Ba2FeMnO6 (space group P4/mmm, #123), biaxially strained by +3% in the (001) plane | PET-OMat-S (machine-learned potential) | strain-induced change in total energy: 13.25 meV per atom | average in-plane normal stress (+ tensile, − compressive): 5.120 GPa
LuSc3Ga2Al2O12 (space group R3), +2.4% uniaxial strain along [0001], other dimensions held | GGA-PBE | strain-induced change in total energy: 4.199 meV per atom | uniaxial stress (tension positive): 5.185 GPa